crystal  space group  case  theory  remark  result
isolated W_ad on Ti(0001) (biaxial tension, ε = 3%)  -  -  transition-state theory on RPBE  not checked against measurements; functionals disagree on its spin; the prefactor is assumed, and may be tenfold off; only a scale, as the barrier is under 3 kT  single-path hopping rate in the most favourable direction at 400 °C 1.2e+12 s⁻¹
diamond cubic Si  Fd-3m  B on Si's site next to interstitial Fe, charge +1, Cs but nearly C3v symmetry, local vibrational mode: the 2nd highest of 2  HSE06 at r2SCAN's lattice  -  harmonic vibrational frequency (64-site supercell, single k-point) 543 cm⁻¹
cubic boron nitride  -  Be–Be complex (Be_B–Be_B), lowest-energy configuration for each charge state  HSE06  the spin is unsure; not checked against measurements  (0/-1) charge transition level above the VBM at -1.5% hydrostatic volume change 0.179 eV; (0/-1) charge transition level above the VBM at +1.5% hydrostatic volume change 0.169 eV; (0/-1) transition level above the valence band maximum under -2% biaxial (001) in-plane strain, for the lowest-energy orientation 0.159 eV; (0/-1) transition level above the valence band maximum under +2% biaxial (001) in-plane strain, for the lowest-energy orientation 0.044 eV; defect level E(0/-1) − Ev in the most stable orientation, uniaxially stressed along [110] to -1% strain 0.159 eV; defect level E(0/-1) − Ev in the most stable orientation, uniaxially stressed along [110] to +1% strain 0.140 eV
hydroxylated (101) face of α-cristobalite SiO2 with 4.9 OH nm⁻² present as single silanols  -  band of the Si-O stretch of O bonded to Hf and Si (mixed with the Hf-O stretch of O bonded to Hf and Si; one mode per cell) at the reacting site after the step Hf-O-H* + Zr(NMe2)4 → Hf-O-Zr(NMe2)3* + HNMe2 (earlier: HfCl4 binds at O-H and loses Cl as HCl, then H2O replaces the grafted group's Cl with OH, releasing HCl (three times)), cell covering 1.6 square nanometres  r2SCAN+rVV10  such values missed their lab check in r2SCAN+rVV10; the product may have lower forms  harm. freq. 1048 cm⁻¹; ω_harm (D in place of H) 1041 cm⁻¹
Ru2Al3  I4/mmm  S trapped at a vacancy of Ru, S next to 4 Ru and 5 Al, one Al atom moved from its own site to a site of Ru  r2SCAN  -  shortest S-Ru interatomic distance 2.33 Å; shortest S-Al interatomic distance 2.68 Å; distance from S to the nearest ideal Al lattice site (vacant) 0.19 Å
monoclinic hafnium dioxide  P21/c, no. 14  In–Y complex (In_Hf–Y_Hf), -1 charge state, S = 1/2, symmetry close to C1  PBEsol on HSE06 geometries  this charge is never the stable one  spin population summed over all Hf atoms -0.03 electrons; spin population summed over all In atoms 0.00 electrons; spin population summed over all O atoms 1.03 electrons; spin population summed over all Y atoms 0.00 electrons
single F-for-O substitution in an amorphous oxide with cation composition In:Ga:Zn = 5:1:3  -  where the host O had one 2.06 Å bond to Zn and three bonds to In of 2.09, 2.12 and 2.46 Å  HSE06 (relaxed in HSE06)  a learned potential made the glass; not checked against measurements; one site in one model  Fermi level, counted upwards from the conduction band minimum, at which the ion takes two electrons and parts into a neutral O vacancy and a distant ion (charge +1) 0.94 eV
amorphous In-Ga oxide (In:Ga = 1:5)  -  Ga atom (bonded to 4 O at 1.82 to 1.87 Å) (the lower in coupling of 2 such), defect-free, quenched sample 3  LAK on r2SCAN geometries  such values missed their lab check; a learned potential made the glass; the sign means little, as η is near 1  C_Q (e²qQ/h) of ⁷¹Ga -15.3 MHz